First-principles data

ruthenium silicide (Ru2Si) (C2/m), (100) facet, 14.6 Å film | r2SCAN meta-GGA | density of states within about 0.2 eV of the Fermi level: 0.722 states/eV per atom